DFT results

* Cr2Rh3Zn [P4/mmm], (110) surface, 8.5 Å film: DFT (r2SCAN) net magnetization 1.03 μB per atom
* Ag1 Cl7 Rb2 [C2/m, No. 12], (100) slab, 10.0 Å thick film: HISS VBM depth below vacuum 7.34 eV
* C1 Cr1 Ga1 Nb1 [P6_3mc, No. 186]: DFT (r2SCAN) density of states within about 0.4 eV of the Fermi energy 0.625 states/eV per atom
* LiUO3 [R3c], (11-20) surface, 10.8 Å film: DFT (r2SCAN) maximum site-projected spin moment 1.099 μB
* Ir1 La1 Sn1 [P-62m, No. 189], (10-10) slab, 12.9 Å thick film: hybrid DFT (HSE06) (remark: doubtful: it includes the strain energy of another functional's geometry) surface energy 1.17 J m-2
* baddeleyite (ZrO2), (110) slab, 3.6 Å thick film: r²SCAN+D3(BJ)-ATM surface energy 1.34 J m-2 [measured: ZrO2 (monoclinic, P21/c): mean surface energy = 2.9 J/m² (surface enthalpy, hydrated surface, averaged over facets, calorimetry on nanoparticles)]
* Al2 Au8 Y1 [C2/m, No. 12], (110) slab, 4.0 Å thick film: DFT (r2SCAN) WF 4.55 eV
* Ni8Ge [I4/mmm], neutral Ni vacancy (next to 2 Ge and 10 Ni), 27-atom cell: DFT (r2SCAN) (remark: doubtful: the average over energy may be far from the value at the Fermi level itself, and can even change the other way) spin polarization P close to the Fermi level -58.47 %
* Ag1 La3 S7 Sn1 [P6_3, No. 173], P at the S position (site 2 of 3), sublattice concentration 1/14: DFT (PBEsol) (remark: doubtful) total spin moment ms of the cell 0.500 μB, maximum site-projected spin moment 0.180 μB
* Hg1 S4 Te2 Zn5 [R3, No. 146], Sb at the S position (site 1 of 2), sublattice concentration 1/8: hybrid DFT (HSE06) theoretical largest spacing between adjacent energy levels near the Fermi level 0.980 eV, theoretical energy gap between occupied and unoccupied states 0.000 eV
* ordered In0.125Ga0.875Sb [Fmm2, No. 42]: TPSSh theoretical largest spacing between adjacent energy levels near the Fermi level 0.516 eV, theoretical energy gap between occupied and unoccupied states 0.516 eV
* Al6 Nb1 Ti5 [Immm, No. 71], (001) slab, 5.9 Å thick film: PET-OMat-S (machine-learned potential) surface energy 1.59 J m-2
* Ir1 Pt3 Si4 Sr4 [I-42m, No. 121]: PET-MAD-S 1.6 (machine-learned potential) bulk modulus K 23 GPa
* Co2 Ir1 Ti1 [P4/mmm, No. 123], Zr at the Ti position, sublattice concentration 1/8: hybrid DFT (HSE06) energy of substitution 0.37 eV
* La3Pt2NiIn3 [P-62m]: PET-OMat-S (machine-learned potential) atomic volume 23.8 A^3/atom
* Cu2 In1 O4 [I4_1/a, No. 88], neutral In-on-Cu antisite, 28-atom simulation cell: r²SCAN+rVV10 density of states within about 0.4 eV of the Fermi energy 0.210 states/eV per atom, spin polarization P close to the Fermi level 81.35 %, total spin moment ms of the cell 3.999 μB, maximum site-projected spin moment 0.516 μB